{"formula": "bare, unpassivated amorphous InGaZnO4", "case": "surface Zn atom (bonded to 4 O; 1.7 Å below the adsorbate-free surface's top heavy atom) beside reacted ZnEt2 (split into C2H5Zn (on O) and C2H5 (on In)), coverage 0.86 × 10¹⁴ cm⁻²", "xc": "r²SCAN ΔSCF on r²SCAN+rVV10 geometries", "remark": "its lab check passed, but had no case like this; one small patch, and a learned potential made the glass; its calibration, in a metal, may not carry over; other products may be lower", "Zn 2p3/2 binding energy (referenced to the vacuum level of the adsorbate-free surface, calibrated to one measured line) [eV]": 1027.52}
{"formula": "hydroxylated (0001) slab of wurtzite ZnO (bridging OH: 5.6 nm⁻²)", "case": "surface Zn atom (bonded to 3 O, and to N of the adsorbate; 1.1 Å below the adsorbate-free surface's top heavy atom) beside the adsorbed product of the step O-H* + Zr(NMe2)4 → O-Zr(NMe2)3* + HNMe2, coverage 0.92 × 10¹⁴ cm⁻²", "xc": "r²SCAN ΔSCF on r²SCAN+rVV10 geometries", "remark": "its lab check passed, but had no case like this; the slab has an unscreened polarization field; the slab's own field lowers the top's lines by roughly 0.2 eV against the substrate's; its calibration, in a metal, may not carry over; the product may have lower forms", "Zn 2p3/2 binding energy (referenced to the vacuum level of the adsorbate-free surface, calibrated to one measured line) [eV]": 1024.23}